DFT results

[PBEsol] Hf2NbIrO8 (space group Cmm2): theoretical minimum direct band gap = 0.645 eV
[rSCAN] Sc₃AlN₄ (space group No. 221), +4.5% biaxial strain in the (001) plane, other dimensions held: theoretical minimum direct band gap = 0.803 eV
[HSE06] BeNaAgSiSe4 (space group I-4), -1.6% uniaxial strain along [110]: theoretical minimum direct band gap = 2.715 eV
[r2SCAN+D3(BJ)-ATM] InGa₆As₄Sb₃ (space group No. 8) (remark: doubtful: the gap is so narrow that the bands may be crossed or inverted): theoretical minimum direct band gap = 0.134 eV
[HSE06] MgZrN2 (space group R-3m), +2% biaxial strain in the (0001) plane, other dimensions held: theoretical minimum direct band gap = 3.199 eV
[DD-PBE0+SOC] NaScO2 (space group P63/mmc): theoretical minimum direct band gap = 7.394 eV
[HSE06] K₂GeClBr₃ (space group No. 71): theoretical minimum direct band gap = 1.750 eV
[PBEsol] Zr₂N₂O (space group No. 139), +1.6% biaxial strain in the (001) plane, other dimensions held: theoretical minimum direct band gap = 1.784 eV